CaYAl<sub>8</sub> intermetallic [Cmmm], +2.4% [010] uniaxial strain by DFT (LDA) -> calculated E<sub>gap</sub> 0.00 eV
ordered Hf<sub>0.75</sub>Zr<sub>0.25</sub>O<sub>2</sub> [I-42m] by DFT-PBEsol -> calculated E<sub>gap</sub> 4.33 eV